Simulation summary

At the ωB97M-V//r2SCAN+rVV10 level, the reaction O-H* + HfCl4 → O-HfCl3* + HCl at a full inhibitor layer of trimethoxy(propyl)silane (bound by Si(nPr)(OMe)3 + H* → SiC5H13O2* + CH4O; 2.0 per nm²) on model native oxide of W: a-WO3, 4.1 OH nm⁻² (1.46 nm² of surface per supercell) (remark: not checked against measurements; one patch of a glass that a learned potential made) shows a reaction energy to the adsorbed products, relative to the separated reactants of -0.80 eV and an overall energy change of reaction from isolated reactants to isolated products of -0.54 eV.
According to optB88-vdW//r2SCAN+rVV10, the reaction AlCl3 → AlCl* + Cl* + Cl* at a full inhibitor layer of (dimethylamino)trimethylsilane (bound by SiMe3(NMe2) → SiC5H14N* + ½ H2; 2.0 per nm²) on clean (110) surface of molybdenum (1.54 nm² of surface per supercell) (remark: not checked against measurements; the inhibitors move aside, over an unknown barrier) has a reaction energy to the adsorbed products, relative to the separated reactants of -2.42 eV.
According to rev-vdW-DF2//r2SCAN+rVV10, the reaction Mo(NMe2)3* + H2 → MoH(NMe2)2* + HNMe2 on Si(100)-(2×1), with one H on each dimer atom, carrying the product of Si-H* + Mo(NMe2)4 → Si-Mo(NMe2)3* + HNMe2 (1.18 nm² of surface per supercell) (remark: not checked against measurements; the precursor's own reaction is doubtful) has a reaction energy to the adsorbed products, relative to the separated reactants of 0.24 eV, an overall energy change of reaction from isolated reactants to isolated products of 0.83 eV and an E_des of the gaseous product of 0.59 eV.
According to r2SCAN+rVV10, the reaction [C2H4S2]H* + Hf(NMe2)4 → [C2H4S2]Hf(NMe2)3* + HNMe2 (Hf(NMe2)4 = tetrakis(dimethylamido)hafnium) at a full inhibitor layer of 1,2-ethanedithiol (bound by ethanedithiol + NH2* → C2H5S2* + NH3; 3.4 per nm²) on amorphous Si3N4 with 4.3 NH2 and 4.3 NH per nm² (1.16 nm² cell) (remark: not checked against measurements; its edge-sharing tetrahedra may be unusually reactive; one patch of a glass that a learned potential made; the reference layer relaxed to a lower form; the slab has a lower form) has a reaction energy to the adsorbed products, relative to the separated reactants of -1.90 eV and an overall energy change of reaction from isolated reactants to isolated products of -1.11 eV.
According to r2SCAN+rVV10, the reaction O-H* + Ru(EtCp)2 → O-Ru(EtCp)* + EtCpH (Ru(EtCp)2 = bis(ethylcyclopentadienyl)ruthenium) at a full inhibitor layer of butanethiol (bound by BuSH + OH* → C4H9S* + H2O; 4.1 per nm²), less one molecule per cell, on amorphous MoO3 with 4.1 OH per nm² (a model of molybdenum's native oxide) (1.46 nm² cell) (remark: not checked against measurements; one patch of a glass that a learned potential made; other bonds change too) has an overall energy change of reaction from isolated reactants to isolated products of 0.13 eV.
According to optB88-vdW//r2SCAN+rVV10, the reaction [C6H12S]H* + RuO4 → [C6H12S]ORuO2(OH)* at a full inhibitor layer of hexanethiol (bound by HexSH → C6H13S* + ½ H2; 5.6 per nm²) on pristine TiN(100) (1.78 nm² of surface per supercell) (remark: not checked against measurements) has a reaction energy to the adsorbed products, relative to the separated reactants of -1.19 eV.
At the RPBE//r2SCAN+rVV10 level, the reaction MoO2(acac)2 → C10H13MoO6* + H* (by C-H scission; MoO2(acac)2 = bis(acetylacetonato)dioxomolybdenum) on clean (111) surface of platinum (1.67 nm² of surface per supercell) (remark: not checked against measurements; its electronic state is in doubt) shows a reaction energy to the adsorbed products, relative to the separated reactants of 0.98 eV.
At the RPBE//r2SCAN+rVV10 level, the reaction C4H11O3Si* + H2 → Si(nBu)(OH)3 + H* at a full inhibitor layer of butyltrihydroxysilane (bound by Si(nBu)(OH)3 → SiC4H11O3* + ½ H2; 5.1 per nm²) on clean (0001) surface of ruthenium (1.57 nm² of surface per supercell) (remark: r2SCAN+rVV10 missed its lab check on layers' densities and losses; other bonds change too) shows a reaction energy to the adsorbed products, relative to the separated reactants of 0.65 eV, an overall energy change of reaction from isolated reactants to isolated products of -1.86 eV and an E_des of the gaseous product of -2.51 eV.
At the optB88-vdW//r2SCAN+rVV10 level, the reaction Co(CO)3(NO) → Co(CO)3* + NO* at a full inhibitor layer of butanethiol (bound by BuSH → C4H9S* + ½ H2; 6.1 per nm²), less one molecule per cell, on clean (111) surface of copper (1.48 nm² of surface per supercell) (remark: not checked against measurements) shows a reaction energy to the adsorbed products, relative to the separated reactants of 1.22 eV.
At the RPBE//r2SCAN+rVV10 level, the reaction O-H* + hexyne → O-(hexyne·H)* (hexyne = 3-hexyne) on disordered RuO2 layer on Ru(0001), with 3.8 OH per nm² (a model of ruthenium's native oxide) (1.57 nm² cell) (remark: not checked against measurements; a structure isn't fully relaxed; its electronic state is in doubt; one patch of a glass that a learned potential made; other bonds change too) shows a reaction energy to the adsorbed products, relative to the separated reactants of -0.55 eV.
At the optB88-vdW//r2SCAN+rVV10 level, the reaction O-H* + HfCp(OMe)3 → O-Hf(C5H5)(OMe)2* + MeOH (HfCp(OMe)3 = (cyclopentadienyl)trimethoxohafnium) at a full inhibitor layer of butanethiol (bound by BuSH + OH* → C4H9S* + H2O; 3.3 per nm²) on amorphous HfO2 with 6.7 OH/nm² (1.19 nm² of surface per supercell) (remark: not checked against measurements; a surface atom is drawn up, over an unknown barrier; one patch of a glass that a learned potential made) shows a reaction energy to the adsorbed products, relative to the separated reactants of -0.17 eV and an overall energy change of reaction from isolated reactants to isolated products of 0.51 eV.
At the optB88-vdW//r2SCAN+rVV10 level, the reaction [C2H3O2]* + MoO2(acac)2 → acac* + [C2H3O2]MoO2(acac)* (MoO2(acac)2 = bis(acetylacetonato)dioxomolybdenum) at a full inhibitor layer of acetic acid (bound by AcOH + OH* → C2H3O2* + H2O; 5.4 per nm²) on amorphous Al2O3 with 7.2 OH/nm² (1.11 nm² of surface per supercell) (remark: not checked against measurements; one patch of a glass that a learned potential made; the reference layer relaxed to a lower form; the slab has a lower form) shows a reaction energy to the adsorbed products, relative to the separated reactants of 0.14 eV.
According to r2SCAN+rVV10, the reaction MoO2Cl2 → MoO2Cl* + Cl* at a full inhibitor layer of aniline (bound by aniline + OH* → C6H6N* + H2O; 3.3 per nm²) on hydroxylated hexagonal La2O3(0001), with 10.0 OH per nm² (1.20 nm² cell) (remark: not checked against measurements; other bonds change too; the slab has a lower form; the surface has many forms, and lower ones may exist) has a reaction energy to the adsorbed products, relative to the separated reactants of -1.37 eV.
According to rev-vdW-DF2//r2SCAN+rVV10, the reaction O-H* + AlHMe2 → O-AlHMe* + CH4 (AlHMe2 = hydridodimethylaluminium) on amorphous SiO2 with 4.1 OH/nm² (1.45 nm² of surface per supercell) (remark: not checked against measurements; one patch of a glass that a learned potential made; the gaseous product is hardly bound there; the slab has a lower form) has a reaction energy to the adsorbed products, relative to the separated reactants of -1.95 eV.
According to optB88-vdW//r2SCAN+rVV10, the reaction C5H14NSi* → CH2* + C4H12NSi* at a full inhibitor layer of (dimethylamino)trimethylsilane (bound by SiMe3(NMe2) → SiC5H14N* + ½ H2; 2.0 per nm²) on clean (110) surface of tungsten (1.48 nm² of surface per supercell) (remark: r2SCAN+rVV10 missed its lab check on layers' densities and losses; the products may lie far above their lowest places) has a reaction energy before product desorption of -0.12 eV.
According to RPBE//r2SCAN+rVV10, the reaction Co(CO)3(NO) → O* + C3CoNO3* on bare Co(0001) (0.84 nm² cell) (remark: not checked against measurements) has an annealed-surface reaction energy, separated reactants to adsorbed products of -2.24 eV.
At the rev-vdW-DF2//r2SCAN+rVV10 level, the reaction N-H* + Ru(EtCp)2 → N-Ru(EtCp)* + EtCpH (Ru(EtCp)2 = bis(ethylcyclopentadienyl)ruthenium) at a full inhibitor layer of (dimethylamino)trimethylsilane (bound by SiMe3(NMe2) + H* → SiC3H9* + C2H7N; 2.5 per nm²) on NH2/OH/NH-terminated amorphous Si2N2O (1.7, 3.4 and 3.4 groups/nm², respectively) (1.18 nm² of surface per supercell) (remark: not checked against measurements; its edge-sharing tetrahedra may be unusually reactive; one patch of a glass that a learned potential made; the slab has a lower form) shows a reaction energy to the adsorbed products, relative to the separated reactants of 2.48 eV and an overall energy change of reaction from isolated reactants to isolated products of 2.87 eV.
At the HSE06-D3(BJ)//r2SCAN+rVV10 level, the reaction Ru(acac)2* + H2 → RuH(acac)* + Hacac on amorphous TiO2 with 4.1 OH per nm², carrying the product of O-H* + Ru(acac)3 → O-Ru(acac)2* + Hacac (1.46 nm² of surface per supercell) (remark: not checked against measurements; one patch of a glass that a learned potential made; the precursor's own reaction is doubtful) shows a reaction energy to the adsorbed products, relative to the separated reactants of 0.68 eV, an overall energy change of reaction from isolated reactants to isolated products of 1.16 eV and an E_des of the gaseous product of 0.48 eV.
According to rev-vdW-DF2//r2SCAN+rVV10, the reaction Ru(EtCp)* + H2 → RuH(EtCp)* + H* (with that H on an atom that held the fragment) on hydroxylated monoclinic ZrO2(-111), with 4.5 bridging OH per nm², carrying the product of O-H* + Ru(EtCp)(NC4H4) → O-Ru(EtCp)* + pyrrole (1.33 nm² cell) (remark: not checked against measurements; the precursor's own reaction is doubtful) has a reaction energy to the adsorbed products, relative to the separated reactants of -0.69 eV.
According to optB88-vdW//r2SCAN+rVV10, the reaction O-[C3H9Si]* + Hf(NMe2)4 → O-Hf(NMe2)3* + [C3H9Si]NMe2 (Hf(NMe2)4 = tetrakis(dimethylamido)hafnium) at a full inhibitor layer of (dimethylamino)trimethylsilane (bound by SiMe3(NMe2) + H* → SiC3H9* + C2H7N; 2.8 per nm²), less one molecule per cell, on hydroxylated wurtzite ZnO(0001) (5.6 bridging OH/nm²) (1.44 nm² of surface per supercell) (remark: not checked against measurements; the polar slab has an unscreened field) has a reaction energy to the adsorbed products, relative to the separated reactants of -0.61 eV and an overall energy change of reaction from isolated reactants to isolated products of -1.25 eV.
According to optB88-vdW//r2SCAN+rVV10, the reaction RuCp2 → Ru(C5H5)* + C5H5* (RuCp2 = bis(cyclopentadienyl)ruthenium) on Si0.5Ge0.5(100)-(2×1), with one H on each dimer atom (1.22 nm² cell) (remark: not checked against measurements; one random arrangement of the alloy; other bonds change too) has an annealed-surface reaction energy, separated reactants to adsorbed products of 1.14 eV.
According to rev-vdW-DF2//r2SCAN+rVV10, the reaction Ru(PhEt)(Et-chd) → Ru(PhEt)* + Et-chd (with further changes of bonds; Ru(PhEt)(Et-chd) = (1-ethyl-1,4-cyclohexadiene)(ethylbenzene)ruthenium) on 4H-SiC(0001), with one OH on each top Si atom (0.98 nm² cell) (remark: not checked against measurements; on the hexagonally stacked one of this polytype's two terraces) has a reaction energy from the separated reactants to the separated products, with the surface annealed of 1.66 eV.